Calculated properties

compound & space group & method & result \\
\hline
Fr3PdF7 & #127 & DFT (r2SCAN) & average QTAIM charge of Fr 0.95 e; average QTAIM charge of Pd 1.87 e; average QTAIM charge of F -0.67 e \\
HfPtGa2 & #63 & DFT (r2SCAN) & average QTAIM charge of Hf 1.66 e; average QTAIM charge of Pt -1.69 e; average QTAIM charge of Ga 0.02 e \\
Rb2PaF6 & P42/mnm & DFT (r2SCAN) & average QTAIM charge of Rb 0.92 e; average QTAIM charge of Pa 2.88 e; average QTAIM charge of F -0.79 e \\
V5Mo4Ni & #123 & DFT (r2SCAN) & average QTAIM charge of V 0.71 e; average QTAIM charge of Mo -0.64 e; average QTAIM charge of Ni -0.97 e \\
Sc2NiPt & #38 & DFT (r2SCAN) & average QTAIM charge of Sc 1.57 e; average QTAIM charge of Ni -1.21 e; average QTAIM charge of Pt -1.94 e \\
VMoB4 & #71 & DFT (r2SCAN) & average QTAIM charge of V 1.31 e; average QTAIM charge of Mo 1.03 e; average QTAIM charge of B -0.59 e \\
Cu2AlSeS2 & Cc & DFT (r2SCAN) & average QTAIM charge of Cu 0.56 e; average QTAIM charge of Al 2.29 e; average QTAIM charge of Se -0.93 e; average QTAIM charge of S -1.24 e \\
Li3Al2RhO6 & #12 & DFT (r2SCAN) & average QTAIM charge of Li 0.91 e; average QTAIM charge of Al 2.58 e; average QTAIM charge of Rh 1.24 e; average QTAIM charge of O -1.52 e \\
HfNiRhAu & #47 & DFT (r2SCAN) & average QTAIM charge of Hf 1.80 e; average QTAIM charge of Ni -0.19 e; average QTAIM charge of Rh -0.71 e; average QTAIM charge of Au -0.90 e \\
Hf2CoIr & #225 & DFT (r2SCAN) & average QTAIM charge of Hf 1.62 e; average QTAIM charge of Co -0.73 e; average QTAIM charge of Ir -2.51 e \\
NiAl5 & #123 & DFT (r2SCAN) & average QTAIM charge of Ni -2.10 e; average QTAIM charge of Al 0.42 e \\
CaLa3Pd8 & R3m & DFT (r2SCAN) & average QTAIM charge of Ca 1.33 e; average QTAIM charge of La 1.41 e; average QTAIM charge of Pd -0.69 e \\